Al8As3PSb4 (R3m) by PBEsol => density 3.874 g/cm³, mean distance to the nearest neighbour 2.492 Å, lattice constant a 8.335 Å, lattice constant c 20.49 Å, mean distance from As to its 4 nearest neighbours 2.509 Å, mean distance from P to its 4 nearest neighbours 2.450 Å
CdZnO2 (C222) by PBE => calculated band gap 0.00 eV
CuAl4(001) slab (Immm, orthorhombic), 7.0 Å thick by PET-MAD-S 1.6 (machine-learned potential) => surface energy 1.14 J/m²
ordered Sn0.375Si0.625 (P1, triclinic), aluminum incorporated on the silicon sublattice (site 4 of 5), 1 in every 20 substituted by PBEsol => density of states within about 0.4 eV of the Fermi level 0.147 states/eV per atom
CuPt-ordered GaP0.5As0.5(11-20) slab (R3m, rhombohedral), 3.9 Å thick by r²SCAN (remark: doubtful: it includes the strain energy of another functional's geometry) => surface energy 0.62 J/m²
B2 ScRu by r²SCAN => density of states within about 0.2 eV of the Fermi level 0.781 states/eV per atom, mean Fermi velocity 5.975 10⁵ m/s
ZrPtGe2 (Pmn21) by PET-OMat-S (machine-learned potential) => energy of formation -0.57 eV per atom
β-H2CdO2, free-standing 2D crystal, 2-layer stack by rev-vdW-DF2 => cleavage energy 0.48 J/m²
MgCdZn2O4 (Amm2, orthorhombic) by PBE+D3(BJ) => mean electron mass 0.19 electron masses
Rb2PtCl4 (rubidium tetrachloroplatinate) (P4/mmm, tetragonal) by HSE06@PBE => calculated band gap 3.52 eV
RhF3 (rhodium trifluoride) (R-3c, rhombohedral), (11-20) slab, 9.8 Å thick by BLYP => ionization potential 6.64 eV
Mg2Cd2HgTeSe4 (C2, monoclinic) by PBEsol => highest zone-centre vibration of the computed cell 277.7 cm⁻¹, energy of mixing from Mg2Cd2HgTe5 and Mg2Cd2HgSe5 in the C2 structure 13.76 meV/atom
GdGa3O6 (R3, rhombohedral) by LDA => volume 10.4 Å³ per atom
Ti2TaWN2(110) slab (P4mm, tetragonal), 4.3 Å thick by PBEsol => work function 3.91 eV
InAs (indium arsenide) (Imm2, orthorhombic), neutral interstitial copper, biaxially strained by +2.25% in the (110) plane, supercell of 32 atoms, arsenic-rich by r²SCAN (remark: doubtful: it includes the strain energy of another functional's geometry) => defect formation energy 1.17 eV
CoPtGeSi (P21, monoclinic) by MACE-MPA-0 (machine-learned potential) => energy of formation -0.33 eV per atom
ordered MoSe0.5Te1.5 (P3m1, trigonal), neutral tellurium monovacancy (site 2 of 6), 36-atom supercell by LDA => net spin moment of the cell 2 μB, largest spin moment on one atom 0.726 μB
ordered Al0.375Ga0.625As (P1, triclinic) by HSE06@PBE => calculated widest gap near the Fermi level 1.370 eV, calculated gap between filled and empty levels 1.370 eV
HfS2 (hafnium disulfide), bromine incorporated on the sulfur sublattice in a sheet, 1 in every 24 substituted by PBE (remark: doubtful) => work function 5.11 eV
ordered MnSe0.75Te0.25 (Amm2, orthorhombic), free-standing 2D crystal, 2-layer stack by PBE+D3(BJ) (remark: doubtful) => work function 4.19 eV
In6P2SbAs3 (Pm, monoclinic) by AM05 (remark: doubtful: it includes the strain energy of another functional's geometry) => energy of formation -0.19 eV per atom
Ta3Hf2MnSb2 (Pm, monoclinic) by SevenNet-l3i5 (machine-learned potential) => bulk modulus 154 GPa
cubic scandia (Ia-3, cubic), neutral scandium monovacancy (site 1 of 2), Sc-rich environment, 40 atoms per supercell by r²SCAN => defect formation energy 14.67 eV
ε-tantalum nitride (P-62m, hexagonal), neutral tantalum monovacancy (6-fold site), Ta-rich environment, 36 atoms per supercell by PET-OMAD-S (machine-learned potential) => defect formation energy 3.72 eV